With evGW0@PBEsol, we obtain for ZnHgGeTe$_{4}$ (C2) a calculated bandgap of 0.79 eV.